Computed values

When the (100) surface of Pb3CdS4 (Imm2) (8.1 Å film) is calculated with HSE12+SOC, the E_vac − E_CBM is 3.23 eV.